1. titanium orthosilicate in Pmma, No. 51, ε_biax = +2.25% in the (001) plane: DFT-PBE strain energy 5.641 meV per atom, mean biaxial stress (tension positive) 1.966 GPa
2. SnCl4 in P2/c, +1.6% biaxial strain in the (001) plane: r2SCAN+D3(BJ) strain energy 0.456 meV per atom, mean biaxial stress (tension positive) 0.346 GPa
3. vacancy-ordered double perovskite cesium hexachlorotellurate, -1.5% uniaxial deformation along [110], cell otherwise fixed: DFT-PBEsol strain energy 0.467 meV per atom, σ (uniaxial, tension positive) -0.328 GPa
4. In5AlN6 in P-4m2, +2.25% biaxial strain in the (001) plane, other dimensions held: GFN1-xTB (tight binding) strain energy 9.024 meV per atom, mean biaxial stress (tension positive) 3.714 GPa